Computed values

1. Ag2Cl13 (No. 2): r2SCAN+rVV10 mean Bader effective charge QB of Ag 0.87 e, mean Bader effective charge QB of Cl -0.13 e
2. C19H38O7 (No. 1): r2SCAN+rVV10 average volume per atom 7.1 Å^3/atom
3. In3RhY2 (No. 25): r2SCAN formation energy per atom -0.64 eV/atom
4. Ga4Ag4Y3 (No. 71): r2SCAN interband imaginary permittivity ε″ at 0.5 eV 69, interband imaginary permittivity ε″ at 0.75 eV 47, interband imaginary permittivity ε″ at 1 eV 32, interband imaginary permittivity ε″ at 1.25 eV 24, interband imaginary permittivity ε″ at 1.5 eV 17, interband imaginary permittivity ε″ at 2 eV 11